First-principles data

* gaseous GaHF, name: fluorohydridogallium: B2GP-PLYP-D3(BJ)//ωB97X-D3(BJ) (remark: not checked against measurements) vertical ionisation energy (VIE) 9.04 eV, adiabatic ionization potential 7.90 eV, vertical first electron affinity 1.26 eV, adiabatic electron affinity (AEA) 1.64 eV, vertical electron detachment energy of the anion 1.91 eV